At the RPBE//rev-vdW-DF2 level, CCHCHCHCCC adsorbed on NiAl(110) exposing both Al and Ni atoms (remark: the same calculation in rev-vdW-DF2 missed its lab check) shows a ΔEf [CH₄(g)/H₂(g) reference] of 12.29 eV.